Computed values

HSE run on SnSO4 (Pnma) finished: calculated Eg = 5.60 eV
HSE run on NaZnZr2F11 (C2/m) finished: calculated Eg = 8.23 eV